Calculated properties

## Sc8AlInBi2N4 (Imm2)
PET-OMAD-S (machine-learned potential) results
volume: 17 Å³/atom

## Al15AgNi2Ti3 (Cm)
MACE-MPA-0 (machine-learned potential) results
volume: 16 Å³/atom

## SnTa4C2As (P-6m2)
r²SCAN results
volume: 15 Å³/atom

## Mo6Ta (R-3m)
r²SCAN results
volume: 16 Å³/atom

## Fr5Br4I (Immm)
r²SCAN+D3(BJ) results
volume: 53 Å³/atom

## Sn2Zn2Cu4SeS3Te4 (Cm)
PET-MAD-S 1.6 (machine-learned potential) results
volume: 24 Å³/atom

## AlFe2 (P-3m1)
LDA results
volume: 11 Å³/atom

## SrRu2O6 (P-31m)
r²SCAN results
volume: 14 Å³/atom

## CsRb3Pt2Bi4 (Amm2)
PBEsol results
volume: 37 Å³/atom

## Ta4C2SeS3 (Pm)
rVV10 results
volume: 17 Å³/atom

## Ga2Cu5In (I4/mmm)
PBEsol results
volume: 13 Å³/atom

## In4Cu4SeS7 (Imm2)
r²SCAN results
volume: 22 Å³/atom